GGA-PBEsol run on tetragonal NbNi2Fe (P4/mmm, No. 123) (remark: without LO-TO splitting) finished: top optical phonon = 267 cm-1